compound, space group, case, functional, remark, result
MoSSe, P-3m1, "free-standing 2D crystal, 1L nanosheet", HSE03, doubtful, ionization potential 5.6 eV
PtRu3 (100), Imm2, 6.8 Å thin film, DFT (PBE), doubtful: it includes the strain energy of another functional's geometry, surface energy per unit area 2.9 J/m^2
K2PtC2, P-3m1, "(11-20) surface, 5.2 Å film", DFT (PBE), -, electron affinity χ 0.7 eV
Ga3AlP2As2, Cm, "(010) surface, 9.8 Å film", RPBE, -, ionization potential 5.1 eV